First-principles data

MgCd3HgO5 (Cm)
functional: MACE-MPA-0 (machine-learned potential)
bulk modulus: 116 GPa

Ni2PtAg5 (Cmmm)
functional: GGA-PBEsol
bulk modulus: 153 GPa

Mg2Sc2Ag3Zn (P-4m2)
functional: PET-MAD-S 1.6 (machine-learned potential)
bulk modulus: 67 GPa

HfSb (P213)
functional: HSE
bulk modulus: 120 GPa

Hf2Zr4Pt3AuNi2Al6 (Cm)
functional: SevenNet-l3i5 (machine-learned potential)
bulk modulus: 137 GPa

Nb2Pt2Ag3Pd5 (Cm)
functional: PET-MAD-S 1.6 (machine-learned potential)
bulk modulus: 155 GPa

CaLaSe2 (P4/mmm)
functional: PBEsol+D3
bulk modulus: 68 GPa

La5NiTe2 (Pbam)
functional: GGA-PBEsol
bulk modulus: 52 GPa

Be3Zn4Te7 (R3m)
functional: PET-OMat-S (machine-learned potential)
bulk modulus: 48 GPa

Rb3AuBr2 (Immm)
functional: r²SCAN
bulk modulus: 13 GPa

Sc4PdGa3 (P4/mmm)
functional: PET-OMat-S (machine-learned potential)
bulk modulus: 83 GPa

Ba3Sr3Bi2SbCl3 (Cm)
functional: r²SCAN
bulk modulus: 20 GPa

Ti5V3C2N2 (Cm)
functional: PET-OMat-S (machine-learned potential)
bulk modulus: 206 GPa

Y4AlZn5 (Amm2)
functional: PET-MAD-S 1.6 (machine-learned potential)
bulk modulus: 61 GPa

NiC2N2Se2 (C2/m)
functional: rev-vdW-DF2
bulk modulus: 26 GPa

CoNiSn4 (R-3m)
functional: PET-OMat-S (machine-learned potential)
bulk modulus: 84 GPa